Simulation summary

Q: What does DFT (r2SCAN) give for SrPdGa3 (Cmcm, #63)?
A: The density is 6.65 g/cm³, the energy above competing phases is -30 meV/atom, the cohesive energy is 3.54 eV/atom and the states at Fermi level is 0.27 per eV per atom.

Q: What does DFT (r2SCAN) give for Y12Cu5Bi (Immm, #71)?
A: The density is 5.60 g/cm³, the energy above competing phases is 22 meV/atom, the cohesive energy is 4.21 eV/atom and the states at Fermi level is 0.83 per eV per atom.

Q: What does DFT (r2SCAN) give for MnCoGa (I4mm, #107)?
A: The density is 7.93 g/cm³, the energy above competing phases is -6 meV/atom, the cohesive energy is 3.84 eV/atom and the states at Fermi level is 0.17 per eV per atom.

Q: What does r2SCAN+rVV10 give for Ge2AsTe6 (C2/c)?
A: The density is 6.40 g/cm³, the energy above competing phases is 96 meV/atom, the cohesive energy is 2.85 eV/atom and the states at Fermi level is 0.42 per eV per atom.

Task: estimate the DFT (r2SCAN) result for Ba3Nb2O8 (R-3).
Answer: density 5.31 g/cm³, energy above competing phases 24 meV/atom and cohesive energy 6.37 eV/atom

Q: What does DFT (r2SCAN) give for Pr2NI (P6_3/mmc, #194)?
A: The density is 7.15 g/cm³, the energy above competing phases is -14 meV/atom and the states at Fermi level is 0.26 per eV per atom.

Q: What does DFT (r2SCAN) give for ordered Mg0.25Cd0.5Zn0.25Te (I-4, #82)?
A: The density is 5.16 g/cm³, the energy above competing phases is 7 meV/atom and the cohesive energy is 2.48 eV/atom.

Q: What does r2SCAN+rVV10 give for CuAl5Te8 (P-42m, #111)?
A: The density is 4.80 g/cm³, the energy above competing phases is 8 meV/atom and the cohesive energy is 3.55 eV/atom.

Q: What does r2SCAN+U give for Cu2NiTeO6 (Ibca, #73)?
A: The density is 6.24 g/cm³ and the energy above competing phases is 12 meV/atom.

Q: What does r2SCAN+rVV10 give for Sr2CdBr6 (P-3)?
A: The density is 4.94 g/cm³, the energy above competing phases is 38 meV/atom and the cohesive energy is 3.49 eV/atom.

Q: What does DFT (r2SCAN) give for IrIn5 (Pmma, #51)?
A: The density is 9.29 g/cm³, the energy above competing phases is 16 meV/atom, the cohesive energy is 3.36 eV/atom and the states at Fermi level is 0.33 per eV per atom.

Task: estimate the DFT (r2SCAN) result for Ca4Bi2O9 (P-3c1, #165).
Answer: density 5.53 g/cm³, energy above competing phases 7 meV/atom and cohesive energy 4.82 eV/atom

Q: What does DFT (r2SCAN) give for FeAl (P4/mmm, #123)?
A: The density is 5.46 g/cm³, the energy above competing phases is 47 meV/atom, the cohesive energy is 4.33 eV/atom and the states at Fermi level is 0.50 per eV per atom.
As measured, FeAl (Pm-3m) has a density of 5.6 g/cm³.

Q: What does DFT (r2SCAN) give for Th5CSb3 (P6_3/mcm, #193)?
A: The density is 10.50 g/cm³, the energy above competing phases is -71 meV/atom, the cohesive energy is 5.91 eV/atom and the states at Fermi level is 0.56 per eV per atom.

Task: estimate the r2SCAN+rVV10 result for CsK2SnTe3 (P2_1/c, #14).
Answer: density 4.05 g/cm³, energy above competing phases 6 meV/atom and cohesive energy 2.95 eV/atom

Task: estimate the DFT (r2SCAN) result for Mo3Zn2N (P4_132, #213).
Answer: density 9.26 g/cm³, energy above competing phases 33 meV/atom, cohesive energy 4.31 eV/atom and states at Fermi level 0.54 per eV per atom

Q: What does DFT (r2SCAN) give for TiW8 (I4/mmm, #139)?
A: The density is 17.67 g/cm³, the energy above competing phases is 0 meV/atom, the cohesive energy is 7.66 eV/atom and the states at Fermi level is 0.31 per eV per atom.

Task: estimate the DFT (r2SCAN) result for Cd2AsI (I-42d, #122).
Answer: density 5.20 g/cm³, energy above competing phases 0 meV/atom and cohesive energy 1.96 eV/atom

Task: estimate the DFT (r2SCAN) result for Ti4C3Bi (R-3m, #166).
Answer: density 6.91 g/cm³, energy above competing phases 67 meV/atom, cohesive energy 6.26 eV/atom and states at Fermi level 0.47 per eV per atom

Q: What does r2SCAN+rVV10 give for SrCaMgAs2 (Cmc2_1, #36)?
A: The density is 3.82 g/cm³, the energy above competing phases is -24 meV/atom and the cohesive energy is 3.72 eV/atom.

Q: What does DFT (PBEsol) give for SrCa3O4 (Cmmm)?
A: The density is 3.93 g/cm³ and the energy above competing phases is 27 meV/atom.

Task: estimate the r2SCAN+rVV10 result for Rb2Sb4S7 (P-1).
Answer: density 3.72 g/cm³, energy above competing phases 14 meV/atom and cohesive energy 3.30 eV/atom

Task: estimate the DFT (r2SCAN) result for Sr2AlSi3 (Imm2, #44).
Answer: density 3.38 g/cm³, energy above competing phases 30 meV/atom, cohesive energy 3.95 eV/atom and states at Fermi level 0.36 per eV per atom

Task: estimate the DFT (r2SCAN) result for MgIn5O8 (F-43m, #216).
Answer: density 6.37 g/cm³, energy above competing phases 79 meV/atom, cohesive energy 4.49 eV/atom and states at Fermi level 0.09 per eV per atom